Zr2Y2Te5 (space group P-3m1, #164), wavelength: 800, thickness: 10 by PBE, from the optical spectrum → plasma energy of the free electrons 2.81 eV
LuRb2CsF6 (space group P21, #4) by DFT-r2SCAN → calculated least direct gap 6.03 eV